First-principles data

cubic metallic rhodium [No. 225], brittle cleavage along a (111) sheet of Fe solutes occupying Rh lattice sites, Fe coverage 4.0 atoms nm⁻² or 1 per 4 primitive 1×1 cells, no net cell charge, cleavage through a 2.19 Å interlayer gap, Fe on the relaxed free surface after separation by DFT-r2SCAN (remark: r2SCAN probably overstates the clean faces' magnetism) -> QTAIM atomic charge q(Fe) 0.71 e, nearest Fe–Rh separation 2.629 angstrom, height of iron relative to the outermost substrate atom -0.02 angstrom, atomic magnetic moment of iron 3.44 μ_B
RhAl [Pm-3m], Fe migration by the vacancy mechanism, on Al's site, paired with a vacancy of Al by DFT-r2SCAN -> Bader atomic charge of iron in the transition-state configuration 0.76 e, magnetic moment of Fe at the transition state 3.44 μ_B, relaxation volume ΔV_rel at the transition state 1.5 Å^3, shortest Fe–Rh separation in the transition-state geometry 2.34 angstrom
NbN [P-6m2], Fe migration by the vacancy mechanism, on Nb's site, paired with a vacancy of Nb by DFT-r2SCAN -> iron Bader net charge in the minimum-energy state 0.93 e, Fe magnetic moment in the lowest-energy configuration 3.02 μ_B, defect-induced volume change upon relaxation, lowest-energy state -7.6 Å^3, shortest Fe-N distance in the lowest-energy state 2.22 angstrom, shortest Fe-Nb distance in the lowest-energy state 2.80 angstrom